Calculations on the Mg-Ga-Sn compound Mg6GaSn2 in Immm, #71 with DFT (r2SCAN) yield a real permittivity ε′ at 633 nm of 22 and an imaginary dielectric function ε_2(633 nm) of 3.6. With DFT (r2SCAN), we obtain for lanthanum gallium germanide (LaGaGe) in Cc, #9 a real permittivity ε′ at 633 nm of 1.6 and an imaginary dielectric function ε_2(633 nm) of 16. With DFT (r2SCAN), we obtain for strontium palladium aluminum silicide (Sr2Pd3Al4Si) in P-4m2, #115 a real permittivity ε′ at 633 nm of -11 and an imaginary dielectric function ε_2(633 nm) of 19. With DFT (r2SCAN), we obtain for neodymium cobalt silicide (NdCoSi3) in I4mm, #107 a real permittivity ε′ at 633 nm of 2.1 and an imaginary dielectric function ε_2(633 nm) of 26. Calculations on the Pd-Pt-Al compound Pd2PtAl2 in Cmc21, #36 with DFT (r2SCAN) yield a real permittivity ε′ at 633 nm of -5.2 and an imaginary dielectric function ε_2(633 nm) of 17. With DFT (r2SCAN), we obtain for Sr2Ge3Si in Fmmm a real permittivity ε′ at 633 nm of -4.2 and an imaginary dielectric function ε_2(633 nm) of 12. Calculations on Sc8C4N in R-3m, #166 with DFT (r2SCAN) yield a real permittivity ε′ at 633 nm of 8.4 and an imaginary dielectric function ε_2(633 nm) of 12. With DFT (r2SCAN), we obtain for SrLaPd2 in P21/m a real permittivity ε′ at 633 nm of 0.68 and an imaginary dielectric function ε_2(633 nm) of 13. With DFT (r2SCAN), we obtain for the Ba-Pt-In compound Ba2Pt2In in C2/c, #15 a real permittivity ε′ at 633 nm of -3.3 and an imaginary dielectric function ε_2(633 nm) of 17. With DFT (r2SCAN), we obtain for the Sr-Ga-Sn compound SrGaSn3 in C2/m, #12 a real permittivity ε′ at 633 nm of -7.3 and an imaginary dielectric function ε_2(633 nm) of 23. With DFT (r2SCAN), we obtain for the Ta-Pd compound TaPd7 in I4/mmm, #139 a real permittivity ε′ at 633 nm of -10 and an imaginary dielectric function ε_2(633 nm) of 30. Calculations on strontium gold silicide (Sr2AuSi2) in C2/m, #12 with DFT (r2SCAN) yield a real permittivity ε′ at 633 nm of 7.8 and an imaginary dielectric function ε_2(633 nm) of 11. Calculations on Mg2CuAl in P4mm with DFT (r2SCAN) yield a real permittivity ε′ at 633 nm of -27 and an imaginary dielectric function ε_2(633 nm) of 21. Calculations on the Y-Pt-Zn compound Y4PtZn in F-43m, #216 with DFT (r2SCAN) yield a real permittivity ε′ at 633 nm of 1.1 and an imaginary dielectric function ε_2(633 nm) of 21. Calculations on Pd3Pt2Au4 in C2/m with DFT (r2SCAN) yield a real permittivity ε′ at 633 nm of -11 and an imaginary dielectric function ε_2(633 nm) of 18. With DFT (r2SCAN), we obtain for the Tb-Au-Al compound TbAuAl in Pnma, #62 a real permittivity ε′ at 633 nm of -4.2 and an imaginary dielectric function ε_2(633 nm) of 16.